Computed values

Experiment gives undoped BeTe (zinc blende, F-43m) a band gap of 2.8 eV (300 K, indirect, optical reflection). We ran DD-RSH-CAM+SOC on the S_Te defect in beryllium telluride in P42/mnm, #136 (sublattice concentration 1/16) and found that its calculated widest gap near the Fermi level is 2.609 eV and its calculated gap between filled and empty levels is 2.609 eV.
When Ag substituting for Be in BeCd3Te4 in P-43m (1 in 4) is calculated with DFT-HSE06, the calculated widest gap near the Fermi level is 1.820 eV and the calculated gap between filled and empty levels is 0.000 eV.
We ran GW (G0W0 from PBE) on MgPbSSe in P-6m2 and found that its calculated widest gap near the Fermi level is 1.066 eV and its calculated gap between filled and empty levels is 1.066 eV.
When undoped MoTe2 (2H, P63/mmc) is measured, the band gap is 1.0 eV. We ran DFT-HSE06 on the Se_Te defect in hexagonal molybdenum ditelluride (6.25% Se substitution) and found that its calculated widest gap near the Fermi level is 1.174 eV and its calculated gap between filled and empty levels is 1.174 eV.